[r2SCAN+rVV10] BaAcAlS₄ (P2₁/m, no. 11): formation energy = -2.16 eV atom⁻¹
[r²SCAN] HoFeSi (P4/nmm, no. 129): volume-specific absorption cross-section σ_abs/V of a small sphere in H₂O (400–700 nm) = 18 μm²/μm³, volume-specific absorption cross-section σ_abs/V of a small sphere in H₂O (700–1350 nm) = 6.4 μm²/μm³
[r²SCAN] Sc₂TiTaN₄ (P2/m, no. 10): main component Vzz of the EFG tensor at Ti = -1.01 ×10²¹ V/m², EFG asymmetry parameter η at the Ti site = 0.45, absolute value of eQV_zz/h at the titanium nucleus = 6.00 MHz, max. NQR freq. (Ti) = 1.26 MHz, main component Vzz of the EFG tensor at Ta = 3.82 ×10²¹ V/m², EFG asymmetry parameter η at the Ta site = 0.89
[r²SCAN] Mg₅Ag (Cm, no. 8): unscreened Drude ħω_p = 6.72 eV, lowest bare plasma energy over all polarisations = 6.33 eV, lowest plasmon energy = 10.59 eV, plasmonic quality factor −ε1/ε2 at 633 nm = 2.2, total solar absorptance of an opaque surface = 15 %, VLT (10 nm film) = 20 %
[r2SCAN+rVV10] K₂RaSnTe₄ (I4̄2m, no. 121): DOS-weighted average of E − E_VBM over occupied Te 5s states = -10.07 eV, Te 5p PDOS per atom integrated over occupied states = 4.9, DOS-weighted average of E − E_VBM over occupied Te 5p states = -1.38 eV
[r²SCAN] NiTeSe₃ (C2/m, no. 12): color coordinate L* = 78, colour parameter a* = 0.00, CIE 1976 b* coordinate = 2, CIE 1976 a,b chroma = 2
[r²SCAN] EuRuCdH₆ (F4̄3m, no. 216): VB1–VB2 splitting in the spin channel of the VBM = 0.00 eV, energy separation between the spin-up and spin-down valence-band maxima = 2.54 eV
[r²SCAN] Ni7PdPt3 (P1): μ0M = 0.61 T, spin polarisation at the Fermi level = -73 %
[r2SCAN+rVV10] GdTa₆Cl₁₈ (R3̄, no. 148): mean atoms-in-molecules (AIM) charge on Gd = 2.11 e, mean atoms-in-molecules (AIM) charge on Ta = 1.51 e, mean atoms-in-molecules (AIM) charge on Cl = -0.62 e
[r²SCAN] ScPt₇Si₂ (I4/mmm, no. 139): Sc 3d PDOS per atom integrated over occupied states = 1.8, occupied Sc 3d band center relative to the Fermi level = -3.10 eV, Pt 5d PDOS per atom integrated over occupied states = 9.0, occupied Pt 5d band center relative to the Fermi level = -3.71 eV, Si 3p PDOS per atom integrated over occupied states = 2.8, occupied Si 3p band center relative to the Fermi level = -5.40 eV
[HSE06] Na₅Zr₂F₁₃ (C2/m, no. 12): calculated minimum vertical gap between the valence and conduction bands = 8.61 eV, calculated energy gap including spin-orbit interaction = 8.58 eV
[r²SCAN] Ag2Zn5 (C2/m): ρ × λ (worst axis) = 13.8 ×10⁻¹⁶ Ω m²